Computed values

1. CdPbSSe (11-20) (P3m1), 8.1 Å thick film: HSE06@PBE electron affinity 3.76 eV